Calculated properties

MgScCuZn (#216)
functional: vdW-DF3-opt1
electronic density of states near the Fermi level (within about 0.2 eV): 0.533 states/eV per atom
avg. Fermi velocity vF: 5.287 10⁵ m/s

Fr2NbSeI5 (I4mm)
functional: PBEsol
harmonic mean of the directional hole effective masses: 0.772 m₀
arithmetic mean of the Voigt and Reuss shear moduli: 5.67 GPa
isotropic Young's modulus in the Voigt–Reuss–Hill (VRH) scheme: 14.53 GPa
c11: 22.60 GPa
c12: 4.20 GPa

CsLuSeTe (R3m)
functional: r2SCAN+D3(BJ)-ATM+SOC
harmonic mean of the directional hole effective masses: 0.342 m₀

MnRh2Al3 (#123), -0.75% equibiaxial strain in (001)
functional: r²SCAN
remark: without LO-TO splitting
ω_max(Γ): 395 1/cm

Na2LaBiS4 (#10), [100] axis strained uniaxially by +1%
functional: r²SCAN
V/N: 24.9 A^3/atom

MgCdSSe (#25)
functional: r²SCAN
compression modulus: 56 GPa

LaCu3Al2 (#191)
functional: PET-OMat-S (machine-learned potential)
arithmetic mean of the Voigt and Reuss shear moduli: 42.29 GPa
isotropic Young's modulus in the Voigt–Reuss–Hill (VRH) scheme: 109.4 GPa
c11: 126.7 GPa
c12: 63.26 GPa
c13: 65.16 GPa
c33: 159.6 GPa

Sr2Ca4P3At3 (#12)
functional: r2SCAN+D3(BJ)
direction-averaged optical dielectric constant: 5.600
n∞ (orientational average): 2.366

WTiGe2 (#187)
functional: optB88-vdW
formation energy from the elements: -0.04 eV atom⁻¹

Al3NAs2 (#119), under an applied pressure of 16 GPa
functional: HSE06
calculated energy band gap: 1.53 eV

Fe4Ir (I4/m), +2% uniaxial strain along [110]
functional: SevenNet-0 (machine-learned potential)
V/N: 12.0 A^3/atom

cobalt phosphosulfide (#31), [100] axis strained uniaxially by -2%
functional: r²SCAN
lowest q = 0 optical phonon frequency ν_opt (minus sign if imaginary): 206.4 1/cm

Mg2PbS3 (P-3m1)
functional: r²SCAN
lowest q = 0 optical phonon frequency ν_opt (minus sign if imaginary): 68.99 1/cm
Tr(κL)/3 at 300 K: 2.260 W/m-K
κL perpendicular to c at 300 K: 2.357 W/m-K
lattice thermal conductivity parallel to c (300 K): 2.067 W/m-K
lattice thermal conductivity (κxx + κyy + κzz)/3 at 300 K with one isotope per element: 2.273 W/m-K

InCu3 (P-6m2)
functional: LDA
V/N: 13.7 A^3/atom

CoCuPd8 (#65)
functional: SevenNet-0 (machine-learned potential)
lowest q = 0 optical phonon frequency ν_opt (minus sign if imaginary): 78.63 1/cm

alpha-tantalum hemicarbide (#164), applied [11-20]–[1-100] shear of +3.6%
functional: OFR2
remark: doubtful
avg. Fermi velocity vF: 4.160 10⁵ m/s

YNi3Au2 (P6/mmm)
functional: HSE06
lowest q = 0 optical phonon frequency ν_opt (minus sign if imaginary): -48.21 1/cm

CuCoPd2As2 (#115)
functional: PBEsol+DMFT
calculated energy band gap: 0.00 eV

TiTa4 (#166), (0001)-plane biaxial strain: -3.6%, cell clamped out of plane
functional: HISS
remark: without LO-TO splitting
ω_max(Γ): 212 1/cm

InGaY2N4 (#160)
functional: r2SCAN+rVV10+SOC
formation energy from the elements: -0.95 eV atom⁻¹

K2Li2SeTe (#99)
functional: PBEsol
lowest q = 0 optical phonon frequency ν_opt (minus sign if imaginary): 79.24 1/cm
direction-averaged optical dielectric constant: 4.390
n∞ (orientational average): 2.095
double refraction (ne − no): -0.068

RbAuSe (#63), keeping the CsAuSe lattice
functional: GW (G0W0 from PBE)
calculated energy band gap: 3.05 eV

RaMgAsH (#156)
functional: PET-MAD-S 1.6 (machine-learned potential)
lowest q = 0 optical phonon frequency ν_opt (minus sign if imaginary): 79.72 1/cm

CuGeBi (#216)
functional: r²SCAN
lowest q = 0 optical phonon frequency ν_opt (minus sign if imaginary): 49.28 1/cm